Within RPBE on rescaled r2SCAN geometries, H trapped at a vacancy of Co in CoSi2 (Fm-3m) (remark: not checked against measurements) is found to have a log10 of the vacancy concentration per host atom required to trap 50% of the H at 100 °C of -6.1, a log10 of the vacancy concentration per host atom required to trap 50% of the H at 400 °C of -3.7 and a log10 of the vacancy concentration per host atom required to trap 50% of the H at 800 °C of -2.6.
Within transition-state theory on rev-vdW-DF2//r2SCAN+rVV10, the reaction PH3(g) + CH3* → PH2* + CH4(g) (exchange with a surface group; the molecule's H atom bonds to the surface group's C atom, and the rest of the molecule stays on the surface) at a surface Al atom on otherwise uncovered (110) surface of AlSb (with an H-terminated Sb neighbour, 1.61 nm² supercell) (remark: not checked against measurements; the barrier may be largely the molecule's release from another site) is found to have a log10 of the gas-surface reaction rate in s⁻¹ per free site at a reactant gas pressure of 1 Torr and 400 °C of -0.8, a log10 of the gas-surface reaction rate in s⁻¹ per free site at a reactant gas pressure of 1 Torr and 550 °C of -0.3, a log10 of the gas-surface reaction rate in s⁻¹ per free site at a reactant gas pressure of 1 Torr and 700 °C of 0.1, a log10(k/s⁻¹) from the adsorbed state at 400 °C of 3.1, a log10(k/s⁻¹) from the adsorbed state at 550 °C of 4.7 and a log10(k/s⁻¹) from the adsorbed state at 700 °C of 5.8.
Within HSE06-D3//r2SCAN+rVV10, SiHCl3 adsorbed on bare rutile SnO2(110) (coverage 0.78 per nm², intact) (remark: not checked against measurements; depends on the slab's thickness; at best metastable, as a reacted form is lower in r2SCAN+rVV10) is found to have an electronic adsorption energy ΔE_ads, exothermic negative of -1.20 eV.
an antipolar o-Hf0.5Zr0.5O2 (100) film (Pbca, freestanding, 6 cation layers thick) (indexed using lattice parameters 10.0, 5.2 and 5.1 Å, Hf planes alternating with Zr planes, 1 additional peroxidic O per 27 Å² on each of the two surfaces) was studied in PBEsol on r2SCAN+rVV10 geometries (remark: not checked against measurements), where its specific surface energy (mean of both faces, relative to the crystal and free O2 at 0 K) equals 1.89 J m⁻², its E − E_ref (ref.: bulk monoclinic P21/c with isolated O2 at 0 K) equals 562.2 meV per cation, its parent-crystal ΔE vs. bulk monoclinic (P21/c) equals 40.9 meV per cation and its absolute electrostatic potential energy difference between the vacuum regions on either side of the slab equals 0.00 eV.
Cd at the In position in bixbyite In2O3 (Ia-3) (charge 0, spin 1/2, on the In site with 6 O at a mean 2.19 Å, about C2 symmetry, nucleus: In with 6 O at 2.17 to 2.19 Å, 2.19 Å from the atom with the most spin, mean of 2 alike) was studied in DD-PBE0 on HSE06 geometries, where its e²Qq/h of ¹¹⁵In equals 157 MHz and its Voronoi atomic spin population ρ equals -0.002 electrons.
Within DFT-r2SCAN, a Ga atom (with a share of the trapped electrons; neighbours O at 1.89, 1.90 and 1.97 Å; nearest metal Zn at 2.47 Å; 3.17 Å from the defect) at interstitial H (charge -1; as a hydroxyl; nearest metals Zn at 2.5 Å, Ga at 2.5 Å, Zn at 2.6 Å, Zn at 2.7 Å and Zn at 3.0 Å) in gallium zinc oxide (amorphous, 1 Ga per 2 Zn) (remark: not checked against measurements; a learned potential made the glass; metals trap two of the electrons, and in HSE06 such forms are almost never as stable as charge +1; includes a lasting rearrangement of the glass; without the cell's charged background, about 0.2 eV higher per unit of positive charge; with the core hole its sign may differ) is found to have a ΔEB(Ga 1s, initial state) with respect to the pristine-film Ga average of -0.23 eV and an initial-state gallium 1s core-electron binding energy minus that of the same atom without the defect of -0.22 eV.
Within PBE0-D3(BJ)/SMD//B3LYP-D4, the aqueous cleavage of the Si-N bond of Si(NH2)F2-NHSiH3 (a cluster model of silicon nitride) by two HF (3 further explicit waters, etchant at 1 mol/L, its parts already together, associative path) (remark: this method missed its lab check) is found to have a Gibbs free energy of association of the separated reactants into the reactant complex at 25 °C of 26.6 kJ/mol, a G(TS1) − G(separated reactants) for Si–F formation at 25 °C of 32.8 kJ/mol, a G_rel of the 1st intermediate (adduct, T = 25 °C, referenced to separated reactants) of -34.7 kJ/mol, a Gibbs free energy of TS2 (Si–F bond formation with H transfer) relative to the separated reactants at 25 °C of -10.6 kJ/mol, a relative free energy at 25 °C of the adduct formed as the second intermediate, with the sum of the isolated reactants set to zero of -36.6 kJ/mol and a relative Gibbs energy of intermediate 3 (adduct, 25 °C, separated reactants = 0) of -103.9 kJ/mol.
The reaction O-Ti(OEt)3* + H2O → O-Ti(OH)(OEt)2* + EtOH (co-reactant's ligand exchange; following O-H* + Ti(OEt)4 → O-Ti(OEt)3* + EtOH; the grafted Ti is bonded to one O of the surface) on α-cristobalite SiO2(101) with 4.9 single silanols per nm² (1.63 nm² cell) was studied in r2SCAN+rVV10 (remark: not checked against measurements), where its energy change on reactant adsorption (adsorbed minus separated) equals -0.73 eV, its E_rxn (non-interacting reactants to non-interacting products) equals 0.32 eV, its energy of reaction ΔEr at the most favourable site studied (reactants and products both separated) equals 0.20 eV, its relative energy of the adsorbed product state before desorption (separated reactants = 0) equals -0.69 eV and its desorption energy of the gas-phase product equals 1.01 eV.
Within DFT-r2SCAN, Cu_Al at the P core of the 30° Shockley partial dislocation in AlP (F-43m) (Burgers vector 1/6⟨112⟩, line along ⟨110⟩, glide plane (111), core structure: glide set, with its core atoms paired along the line, one defect per 15.5 Å of line) is found to have a shortest bond length of Cu at the dislocation core in the -1 charge state of 2.32 Å, a Löwdin atomic charge of Cu at the dislocation core (defect charge state -1) of 0.83 e, a Hirshfeld magnetic moment of Cu at the dislocation core in charge state -1 of 0.30 μB, a distance from the dislocation core center to the most stable site, q = -1 of 1.8 Å and an excess Voronoi volume of its most stable site in the clean dislocation core, for charge state -1 of 8.7 %.
Within RPBE ΔSCF on r2SCAN+rVV10 geometries, a surface Ta atom (bonded to 3 N, and to 2 F of the adsorbate; 0.1 Å above the adsorbate-free surface's top heavy atom) beside reacted MoF6 (split into F4Mo (on Ta) and 2 × F (on Ta)) on bare θ-TaN(0001), ending in Ta (surface coverage 1.12 nm⁻²) (remark: its lab check passed, but had no case like this; the surface is metastable, as it has a lower form; other products may be lower) is found to have a tantalum 4f7/2 core-electron binding energy shift (ΔCEBE) from the same level in the substrate of -0.16 eV.
An F atom (bonded to Si of the surface; 2.0 Å below the adsorbate-free surface's top heavy atom) of reacted SF4 (split into F2S (with no bond to the surface) and 2 × F (on Si)) on Si(100)-(2×1), with one Cl on each dimer atom (coverage 0.85 per nm²) was studied in HSE06 ΔSCF on r2SCAN+rVV10 geometries (remark: not checked against measurements; other products may be lower), where its core-level F 1s binding-energy shift relative to F bonded to S in gaseous SF4, a mean over 4 such atoms equals -2.87 eV.
an orthorhombic (Pca2_1) Hf0.5Zr0.5O2(001) ferroelectric capacitor with Ti-terminated TiN(111) electrodes at zero bias (8 cation planes thick, ordered alloy, rock-salt TiN strained to fit the film, abrupt single-domain model, polarization counted from cubic fluorite, with Ta in place of all the outermost cations and 1/2 O added for each outermost cation at its top interface, polarized toward the top interface) was studied in LDA on r2SCAN+rVV10 geometries (remark: not checked against measurements; the reference film became distorted at an interface), where its top-contact Schottky barrier for electrons minus that of the stoichiometric contact equals 0.66 eV.
Within DFT-HSE06, Mn on Si's site in Si2N2O (Cmc21) (charge 0, spin 3/2, about C1 symmetry, nucleus: N with 2 Si at 1.71 to 1.72 Å and 1 Mn at 1.82 Å, 1.82 Å from the atom with the most spin) is found to have a site-projected net spin of p character (PAW sphere) of -0.020 electrons.
Within RPBE ΔSCF on r2SCAN+rVV10 geometries, a surface Ti atom (bonded to 8 Si, and to N of the adsorbate; 0.1 Å above the adsorbate-free surface's top heavy atom) beside intact adsorbed W(NtBu)2(NMe2)2 on bare C54-TiSi2(001) (coverage 0.64 per nm²) (remark: its lab check passed, but had no case like this; the thin slab distorts; the surface is metastable, as it has a lower form; partly dissociated, with a bond stretched by over 18%; its calibration, in a metal, may not carry over; a bond of the surface opens) is found to have a Ti 2p3/2 BE (vs. EF, one-point calibration to experiment) of 454.05 eV.
the reaction Rh(CH2CHCHCH2)Cp(g) + 9 HCOOH(g) → Rh(s) + 18 CO(g) + 29/2 H2(g) was studied in rev-vdW-DF2 (remark: this method missed its lab check, putting depositions too far uphill), where its reaction energy (electronic) equals 20.92 eV, its ΔG_rxn (200 °C, each gas at 1 bar) equals 2.30 eV, its ΔG_rxn (300 °C, each gas at 1 bar) equals -0.80 eV and its ΔG_rxn (400 °C, each gas at 1 bar) equals -3.92 eV.
Within rev-vdW-DF2//r2SCAN+rVV10, the ligand transfer F* + HI → I* + HF, which hands I to a top Al atom (originally bonded to 2 O and 2 F) on fluorinated alpha-Al2O3(0001), 10.2 F/nm² (cell area 1.37 nm²) (remark: not checked against measurements; the starting site has a lower form) is found to have an energy of the most stable bound state found, relative to the separated reactants of -0.40 eV and a reaction energy from the most strongly bound state found to the separated products of 0.69 eV.
Within DFT-HSE06, an Y–O defect pair (Y(La)–O(i)) in hexagonal La2O3 (lowest formation energy configuration for each q) (remark: not checked against measurements) is found to have a lowest of the three principal elastic dipole components, charge -2, Fermi level pinned to the VBM (positive = lattice dilation) of 10.9 eV, an intermediate principal value of the force dipole tensor (elastic dipole, positive for dilation of the crystal) in the -2 charge state, EF at the valence band top of 13.0 eV and a largest elastic dipole eigenvalue at charge -2, Fermi energy at the valence-band maximum (positive if the lattice expands) of 17.2 eV.
Within CCSD(T)//ωB97X-D3(BJ), the reaction SnCl3(OSiH3)(g) + e⁻ → SnCl2(OSiH3)(g) + Cl⁻(g) (remark: not checked against measurements) is found to have a thermodynamic energy threshold E_thr at 0 K of 0.12 eV.
A C atom (in C5H7CuO2; bonded to H and 2 C, and to 2 W of the surface) of the adsorbed product of the step Cu(acac)2 → Cu(acac)* + acac* on W(110) (clean surface) (surface coverage 0.88 nm⁻²) was studied in RPBE ΔSCF on r2SCAN+rVV10 geometries (remark: its lab check passed, but had no case like this; the product may have lower forms), where its C 1s BE (vs. EF, one-point calibration to experiment) equals 284.46 eV.
16-formula-unit rock-salt MgO supercell with 1 Sc_Mg and 1 Li_Mg (stress-free I4/mmm structure, most stable ordering found, pseudocubic frame with a ≤ b ≤ c) was studied in DFT (LDA) (remark: the same calculation in r2SCAN+rVV10 missed its lab check), where its a-axis soft-mode frequency equals 357 cm-1, its frequency of the soft mode polarized along b equals 357 cm-1, its wavenumber of the soft transverse optical phonon polarised along c equals 350 cm-1, its Δε_soft/ε_ion along a equals 0.13, its proportion of the ionic dielectric response along b arising from the soft phonon equals 0.13 and its Δε_soft/ε_ion along c equals 0.27.
Within binary-encounter-Bethe (BEB) theory on G0W0 levels//ωB97X-D3(BJ), gaseous YCl2(SH) (name: dichloro(sulfanyl)yttrium) (remark: not checked against measurements) is found to have a Maxwellian EII rate coefficient at kT_e = 2 eV of 4.5e-16 m³/s, a Maxwellian EII rate coefficient at kT_e = 3 eV of 3.9e-15 m³/s, a Maxwellian EII rate coefficient at kT_e = 5 eV of 2.5e-14 m³/s and a Maxwellian EII rate coefficient at kT_e = 10 eV of 1.2e-13 m³/s.
(CH3)3CNH2* dissociation to CH3C(CH2)(CH3)NH2* + H* on Cl/Mo(110) with 8.0 Cl atoms/nm² (A = 1.12 nm²) was studied in harmonic transition-state theory on rev-vdW-DF2 (remark: this method missed its lab check on clean surfaces' barriers; the barrier may be too high, as the path starts above the reactants' lowest state; may be too fast, as any rise to the separated fragments isn't counted), where its log10 of the reactive sticking coefficient at 300 °C, neglecting site blocking by the layer equals -14.0.
Within r2SCAN+rVV10, the etch step *Ir + *OH + HF(g) → *Ir-F + H2O(g) (HF turning OH into H2O; once the site has reacted with 1 HF) on bare IrO2(110) (1.20 nm² cell) (remark: a structure isn't fully relaxed; other bonds change too) is found to have a ZPE(separated products) − ZPE(separated reactants) of -0.05 eV.
Within DFT-HSE06, an O vacancy near the interface of orthorhombic HfO2(100) on amorphous SiO2 (at a depth of 5.7 Å in amorphous SiO2 from interface 1, 2-fold coordinated by Si) (remark: one site in one model; includes a wider rearrangement of the stack; not converged with the cell's size; this method missed its lab check; includes rebonding) is found to have a configuration coordinate displacement ΔQ for the 0/-2 transition of 22.1 amu^½ Å.